First-principles data

K2GaI5 [I4mm]
functional: DFT-HSE06
computed least direct gap: 2.31 eV
computed band gap with spin-orbit coupling: 1.93 eV
computed least direct gap with spin-orbit coupling: 2.03 eV

CuMn2(PO4)2 [P-1]
functional: DFT-HSE06
computed least direct gap: 2.79 eV

C12H9CdCl2N3 [P-1]
functional: DFT-HSE06
computed least direct gap: 3.43 eV
computed band gap with spin-orbit coupling: 3.43 eV

Na2ZnSiO4 [Pna21]
functional: DFT-r2SCAN
computed least direct gap: 3.84 eV

C8H18N4O6 [P21/c]
functional: r2SCAN+rVV10
computed least direct gap: 3.41 eV

Rb2Mg2HF5 [P4/mmm]
functional: DFT-HSE06
computed least direct gap: 7.60 eV
computed band gap with spin-orbit coupling: 7.48 eV

Na3Sc2NpS6 [C2/m]
functional: DFT-HSE06
computed least direct gap: 1.81 eV

C7H6HgI2N2 [P21/c]
functional: DFT-HSE06
computed least direct gap: 3.37 eV
computed band gap with spin-orbit coupling: 3.19 eV
computed least direct gap with spin-orbit coupling: 3.21 eV

TlWAsO6 [Ima2]
functional: DFT-HSE06
computed least direct gap: 4.05 eV
computed band gap with spin-orbit coupling: 3.67 eV
computed least direct gap with spin-orbit coupling: 4.00 eV

KLiNp2Cl8 [P-1]
functional: DFT-HSE06
computed least direct gap: 3.34 eV

CsKNaSb [P-3m1]
functional: DFT-HSE06
computed least direct gap: 1.04 eV
computed band gap with spin-orbit coupling: 0.86 eV
computed least direct gap with spin-orbit coupling: 0.86 eV

Ba3As2 [R-3c]
functional: DFT-HSE06
computed least direct gap: 1.43 eV
computed band gap with spin-orbit coupling: 1.30 eV

CaSc2SiN4 [Cmcm]
functional: DFT-HSE06
computed least direct gap: 2.60 eV
computed band gap with spin-orbit coupling: 2.19 eV

K5OBrCl2 [Immm]
functional: DFT-HSE06
computed least direct gap: 2.40 eV
computed band gap with spin-orbit coupling: 2.40 eV

Na3Ag3MgBr8 [R-3m]
functional: DFT-HSE06
computed least direct gap: 3.82 eV
computed band gap with spin-orbit coupling: 3.73 eV

FrCuInF6 [Imma]
functional: DFT-HSE06
computed least direct gap: 4.52 eV
computed band gap with spin-orbit coupling: 4.44 eV